Simulation summary

We ran DFT-HSE06 on a B(Si) center in Si (lowest formation energy configuration for each q) and found that its isotropic principal value of the elastic dipole (positive if it expands the crystal) (charge -1, Fermi level at the valence band top) is -11.2 eV.
When the protolytic ligand substitution of MoCl5(g) with (CH3)3CNH2(g) that produces Mo((CH3)3CNH)Cl4(g) and releases HCl(g) is calculated with transition-state theory with Eckart tunneling on ωB97M-V//ωB97X-D3(BJ) (remark: this method missed its lab check on rates), the log10 of the rate constant in cm³ molecule⁻¹ s⁻¹ (100 °C, high-pressure limit) is -18.3, the log10 of the rate constant in cm³ molecule⁻¹ s⁻¹ (200 °C, high-pressure limit) is -17.7, the log10 of the rate constant in cm³ molecule⁻¹ s⁻¹ (300 °C, high-pressure limit) is -17.3 and the log10 of the rate constant in cm³ molecule⁻¹ s⁻¹ (400 °C, high-pressure limit) is -17.0.
When the reaction Si2H6* → SiH3SiH2* + H* on Si-terminated tetragonal MoSi2(112) precovered with 7.3 O per nm² (1.24 nm² cell) is calculated with harmonic transition-state theory on rev-vdW-DF2 (remark: this method missed its lab check on clean surfaces' barriers; the layer has a lower arrangement that the search missed; the surface itself rearranges; counts from the reactant's rearranged layer; may include a further rebuilding of the surface; a lower path may have been missed; any barrier to entering the layer is left out), the log10 of the reaction probability per collision from the gas (300 °C, if the layer doesn't block it) is -2.0.
When a v(Al) center in Al3 Pd2 in No. 164 (site symmetry -3m., multiplicity 1) is calculated with PBEsol + dilute-defect thermodynamics (remark: the same calculation in r2SCAN missed its lab check on diffusion in compounds), the effective (Arrhenius) formation energy at 300 °C (stoichiometric crystal) is 2.09 eV, the effective (Arrhenius) formation energy at 300 °C (0.2 at.% excess Al) is 2.34 eV and the effective (Arrhenius) formation energy at 300 °C (0.2 at.% excess Pd) is 1.78 eV.
We ran ωB97M-V/SMD//B3LYP-D4 with 12 explicit outer waters on the formation of dissolved [Cu(SO4)(H2O)5] from [Cu(H2O)6]²⁺ and SO4²⁻ in water with release of H2O (ligand, in any protonation state: sulfate) (remark: this method missed its lab check; the method's mean absolute error on like measurements is 1.8 log units) and found that its log10 of the binding constant at 25 °C is 4.8 and its standard Gibbs energy of reaction at 25 °C is -27.3 kJ/mol.
When tetragonal (P42/nmc) HfO2 with Ba on 6.25% of the cation sites and compensating vacancies on 3.12% of the O sites (clamped to the polar phase's (001) plane at +2% biaxial strain, in its own lowest orientation, one quasi-random Hf30Ba2O62 cell) is calculated with HSE06 on r²SCAN+rVV10 geometries (remark: not checked against measurements; the tetragonal cell is distorted, and is tetragonal only on average), the calculated band gap (counting any defect levels) is 5.84 eV.
We ran r²SCAN + T-matrix and Boltzmann transport on a Ta(Ge) center in Ge (charge state -1, 2 unpaired electrons, free-carrier scattering neglected, defect concentration 1 × 10²⁰ cm⁻³) (remark: this method missed its lab check on dopants that give free carriers; leaves out scattering by the defect's spin or reorientation) and found that its mean phonon-defect scattering rate from the force-constant change alone (0.5 THz) is 0.063 ns⁻¹, its mean phonon-defect scattering rate from the force-constant change alone (1 THz) is 1.2 ns⁻¹, its mean phonon-defect scattering rate from the force-constant change alone (1.5 THz) is 11 ns⁻¹, its mean phonon-defect scattering rate from the force-constant change alone (2 THz) is 100 ns⁻¹, its mean phonon-defect scattering rate from the force-constant change alone (3 THz) is 56 ns⁻¹ and its mean phonon-defect scattering rate from the force-constant change alone (4 THz) is 10 ns⁻¹.
We ran LAK on r²SCAN geometries on InAs (F-43m) with Te on 1.56% of the As sites (2.8×10²⁰ cm⁻³) (periodic array of neutral dopants, at the undoped r2SCAN+rVV10 lattice, no spin-orbit coupling) (remark: the same calculation in HSE06 missed its lab check; the sampled k-points may miss some valleys) and found that its rise of the absorption edge (undoped host with as many electrons in jellium) is 1.149 eV, its optical effective mass (undoped host with as many electrons in jellium) is 0.242 m_e and its unscreened plasma energy (undoped host with as many electrons in jellium) is 1.26 eV.
We ran transition-state theory on r²SCAN on r²SCAN+rVV10 geometries on one N2 molecule in methylated silica glass (SiCOH) with equal numbers of methyl groups and Si atoms (simulation cell Si22C22O33H66) (remark: not checked against measurements; the glass is a bond-switching model; uncertain by an order of magnitude or more; a real film may be far more permeable; in some cells what the saddle joins is unconfirmed, or a lower path may be missing, or the top is approximate, as no saddle converged, or the gas only turns or shifts at the saddle, or one of the path's saddles is unconfirmed, so the barrier may be too low) and found that its log10 of the permeability in mol/(m s Pa) (dilute gas, 25 °C, median over 5 cells) is -22.4, its log10 of the permeability in mol/(m s Pa) (dilute gas, 200 °C, median over 5 cells) is -19.5 and its log10 of the permeability in mol/(m s Pa) (dilute gas, 400 °C, median over 5 cells) is -17.9.
When an O atom (neighbours Ga at 1.89 Å (which has 4 O), Zn at 1.95 Å (3 O), Zn at 2.08 Å (4 O), In at 2.20 Å (6 O); 2.5 Å from the defect) at interstitial H (charge 0; as H on metal; nearest metals Zn at 1.7 Å, Zn at 1.9 Å, In at 2.7 Å, Ga at 2.9 Å and Ga at 3.1 Å) in InGaZnO4 (amorphous, quench rate = 270 K/ps) is calculated with HSE06 on r²SCAN geometries (remark: a learned potential made the glass; the structure isn't a minimum in HSE06; this form is never the stable one in HSE06), the isotropic ¹⁷O hyperfine coupling is -12.5 MHz, the principal ¹⁷O hyperfine value (smallest in size) is -0.1 MHz, the principal ¹⁷O hyperfine value (middle in size) is -0.2 MHz and the principal ¹⁷O hyperfine value (largest in size) is -37.2 MHz.
We ran rev-vdW-DF2 on solid CH3BCl5NSi (SMILES CN(B(Cl)Cl)[Si](Cl)(Cl)Cl) (molecular crystal, SG P21/m, 2 f.u./primitive cell) (remark: this method missed its lab check on differences between like compounds; this functional's sublimation energies depend on the pseudopotentials) and found that its static sublimation energy (no vibrations) is 82.9 kJ/mol, its sublimation enthalpy at 298 K is 78.1 kJ/mol, its energy to separate the crystal into unrelaxed molecules is 84.8 kJ/mol and its energy change of a free molecule on relaxing from its shape in the crystal is -2.0 kJ/mol.
We ran LAK on r²SCAN geometries on a Zn atom (bonded to 4 O; 2.60 Å from the defect) at an O vacancy holding one H (charge -1; as H on metal; the missing O was bonded to 1 In and 2 Zn; nearest metals Zn at 1.6 Å, Zn at 1.9 Å, In at 2.0 Å, Zn at 3.0 Å and Zn at 3.1 Å) in amorphous In-Ga-Zn oxide (In:Ga:Zn = 1:1:2) (remark: such values missed their lab check; a learned potential made the glass; it may ionize in a larger cell; metals trap two of the electrons, and in HSE06 such forms are almost never as stable as charge +1) and found that its quadrupole coupling C_Q of ⁶⁷Zn is 28.3 MHz.
We ran ωB97M-V//ωB97X-D3(BJ) on the homogeneous gas-phase protolytic reaction between Al(CH3)2Cl and HI producing Al(CH3)2I and HCl and found that its Eckart tunneling factor at the highest transition state (100 °C) is 1, its Eckart tunneling factor at the highest transition state (200 °C) is 1, its Eckart tunneling factor at the highest transition state (300 °C) is 1 and its Eckart tunneling factor at the highest transition state (400 °C) is 1.
We ran PBE0-D3(BJ)//ωB97X-D3(BJ) on the gas-phase dissociative ionization e⁻ + AlMe2(OCH2CF3) → AlMe2 + OCH2CF3⁺ (rearranged) + 2 e⁻ (remark: not checked against measurements) and found that its thermochemical threshold energy at 0 K is 12.85 eV.
We ran transition-state theory on r²SCAN+rVV10 on the reaction O-H* + Hf(OtBu)4 → O-Hf(OtBu)3* + tBuOH (Hf(OtBu)4 = tetrakis(tert-butoxo)hafnium) at a full inhibitor layer of acetic acid (bound by AcOH + OH* → C2H3O2* + H2O; 6.7 per nm²), less one molecule per cell, on a-HfO2 with an OH site density of 6.7 sites/nm² (1.19 nm² supercell, gas pressure 10 Pa) (remark: not checked against measurements; a higher saddle may lie on the way; a surface atom is drawn up, over an unknown barrier; an unconfirmed saddle; crowded by its periodic images; one patch of a glass that a learned potential made; with estimated vibrations) and found that its log10 of the net rate per site in s⁻¹, ignoring competing reactions (150 °C) is -7.0, its log10 of the net rate per site in s⁻¹, ignoring competing reactions (250 °C) is -6.7 and its log10 of the net rate per site in s⁻¹, ignoring competing reactions (350 °C) is -6.5.
We ran RPBE//r²SCAN+rVV10 on Cl-substituted hydroxylated β-Ga2O3(010) (11.6 OH/nm² replaced, out of 5.8 terminal and 5.8 bridging OH/nm²) (lateral cell area of 1.37 nm²) (remark: a rebuilt layer, which a real surface needn't reach) and found that its shift of the vacuum level from the unmodified surface (against the potential deep in the slab) is 1.53 eV.
When the reaction Al(acac)* + F* + Sn(acac)2(g) → Al(acac)2* + SnF(acac)(g) at the added Al atom (originally bonded to 5 F) on α-AlF3(01-12) with one added AlF3 unit (1.92 nm² cell) is calculated with HSE06-D3(BJ)//r²SCAN+rVV10 (remark: not checked against measurements; a state may be metastable), the reaction energy of the ligand's uptake is -0.99 eV.
When O at the coincidence interface of Ir(111) with Si-terminated 3C-SiC(111) (one solute atom per 0.77 nm², matched at 4:3 surface cells, rotated by 30°, SiC strained by 1.9% and 1.9%) is calculated with DFT-r2SCAN (remark: not checked against measurements; an idealized interface, with no sites tried inside the SiC; the conductor would break within itself first), the free-surface segregation energy from a substitutional site in bulk Ir (negative if bound) (solute on the Ir fracture surface) is -3.75 eV.
We ran ωB97M-V/C-PCM//B3LYP-D4 with no outer waters on [Sn(H2O)5]²⁺ + NH2OH = [Sn(NH2OH)(H2O)5]²⁺ (aqueous) (ligand, in any protonation state: hydroxylamine) (remark: the same calculation in ωB97M-V/SMD missed its lab check) and found that its log10 of the binding constant at 25 °C is 7.4.
When the loss of H⁺ from [WO2(C2H3O2)(OH)2(H2O)]⁻ to give [WO2(C2H3O2)(OH)3]²⁻ in aqueous solution (ligand, in any protonation state: acetate) is calculated with r²SCAN-D4/SMD//B3LYP-D4 with no outer waters and a literature proton hydration energy (remark: the same calculation in ωB97M-V/SMD missed its lab check; the method's mean absolute error on like measurements is 4.0 log units), the pKa at 25 °C is 11.7.
When the reaction WCl5(C2H4)(g) + e⁻ → WCl4(C2H4)⁺(g) + Cl⁻(g) + e⁻ is calculated with PBE0-D3(BJ)//ωB97X-D3(BJ) (remark: not checked against measurements), the thermochemical threshold energy at 0 K is 6.98 eV.
When the gas-phase dissociation BCl2(NMe3)⁺ → BCl(NMe3) + Cl⁺ is calculated with ωB97M-V//ωB97X-D3(BJ) (remark: not checked against measurements), the dissociation energy at 0 K is 12.26 eV.
We ran scalar-relativistic r²SCAN on a free pair of neutral zinc and thallium atoms (lowest-energy electronic solution found, vs. two non-interacting atoms) (remark: not checked against measurements; lacks spin-orbit coupling, which matters here) and found that its interaction energy (1.8 Å apart) is 5.937 eV, its interaction energy (2 Å apart) is 2.223 eV, its interaction energy (2.2 Å apart) is 0.602 eV, its interaction energy (2.4 Å apart) is -0.080 eV and its interaction energy (2.6 Å apart) is -0.332 eV.
We ran r²SCAN-D4//ωB97X-D3(BJ) on the gas-phase dissociation nPrOH → CH3CH2CH2O + H (parent molecule: 1-propanol) (remark: not checked against measurements) and found that its bond dissociation energy at 0 K is 4.13 eV.
We ran ωB97X-D3(BJ) on the complexed product pair [CH2C(O)OH···Si(OH)(OSiH3)3] from the reaction of CH3C(O)OH with Si(O)(OSiH3)3 in the gas phase (doublet; second reactant: a molecular model of a non-bridging oxygen, which is an Si-O radical; surface modeled: silica) and found that its C-H distance (bond that the reaction breaks) is 4.36 Å, its C-H Mayer bond order (bond that the reaction breaks) is 0.00, its O-H distance (bond that the reaction forms) is 0.97 Å and its O-H Mayer bond order (bond that the reaction forms) is 0.91.
We ran PBE0-D3(BJ)//ωB97X-D3(BJ) on gaseous AsHF2 (name: difluoroarsine) (remark: not checked against measurements) and found that its adiabatic ionization energy is 10.82 eV, its adiabatic electron affinity is 0.86 eV and its anion vertical detachment energy is 2.99 eV.
We ran HSE06 ΔSCF on an Al atom (bonded to 6 O at 1.84 to 2.25 Å; 3.1 Å into the amorphous Al2O3 from the interface) in a stack of Al2O3 on cation-terminated In0.5Ga0.5As(001) (remark: atoms' shifts narrowly missed their lab check; one small model of the interface; the alloy is an ordered stand-in; the frozen core made Al's shifts 12% off in test molecules) and found that its core-level Al 2p binding-energy shift (relative to the mean line inside the amorphous Al2O3) is -0.03 eV.
When the reaction Ru(tmm)(CO)3 → Ru(tmm)(CO)2* + CO (Ru(tmm)(CO)3 = tricarbonyl(trimethylenemethane)ruthenium) at a full inhibitor layer of (dimethylamino)trimethylsilane (bound by SiMe3(NMe2) + H* → SiC3H9* + C2H7N; 2.0 per nm²) on β-Si3N4(0001) surface terminated with 6.0 OH nm⁻² and 6.0 NH nm⁻² (lateral cell area: 1.50 nm²) is calculated with rev-vdW-DF2//r²SCAN+rVV10 (remark: not checked against measurements; the slab has a lower form), the reaction energy (from the separated reactants to the adsorbed products) is 2.34 eV and the reaction energy (from the separated reactants to the separated products) is 2.35 eV.
We ran r²SCAN-D4/SMD//B3LYP-D4 with no outer waters on the aqueous conversion of [MoO2(C6H6O7)(OH)]⁻ (distorted octahedral, singlet, ligand bound by 1 alcohol O and 2 carboxyl O, protonated at carboxyl O ×2) to [MoO2(C6H6O7)(OH)]⁻ (trigonal bipyramidal, singlet, ligand bound by 1 alcohol O and 1 carboxyl O, protonated at carboxyl O ×2) (ligand, in any protonation state: citrate) (remark: not checked against measurements) and found that its standard Gibbs energy change at 25 °C is 17.2 kJ/mol.
We ran rev-vdW-DF2 on Sc(cyclo[C(CH2)CHCHCHCH])(MeCp) adsorbed on Al/Sc-terminated Al3Sc(111) and found that its net Bader charge on the adsorbate is -0.43 e, its work function change on adsorption (one adsorbate per 2.03 nm²) is -0.58 eV and its highest harmonic wavenumber of the adsorbate is 3149 cm-1.
We ran transition-state theory on ωB97M(2)//PBE0-D3(BJ) on the gas-phase reaction Mo(OEt)6 → Mo(OH)(OEt)5 + C2H4 (remark: not checked against measurements) and found that its log10 of the high-pressure rate constant in s⁻¹ (200 °C) is -13.8, its log10 of the high-pressure rate constant in s⁻¹ (300 °C) is -9.0 and its log10 of the high-pressure rate constant in s⁻¹ (400 °C) is -5.6.
When the reaction Al(CH3)* → Al* + CH3* on Ru(0001) is calculated with r²SCAN+rVV10//rev-vdW-DF2 (remark: the same calculation in rev-vdW-DF2 missed its lab check), the activation barrier from the adsorbed reactant is 0.79 eV.